oxygen vacancy (V_O) close to the interface between amorphous HfO₂ and amorphous Al₂O₃ (0.9 Å into the amorphous HfO2 from interface 1, total charge +2, reaction: H in the O vacancy + H on a nearby anion → the vacancy + H2) was studied in r²SCAN + transition-state theory with a kT/h prefactor (remark: one path at one site in one model; may include a change elsewhere in the stack; the products have a lower arrangement; not checked against measurements), where its log10 of the ZPE-corrected reverse rate constant in s⁻¹ at 125 °C equals 7.7 and its log10 of the ZPE-corrected reverse rate constant in s⁻¹ at 400 °C equals 10.1.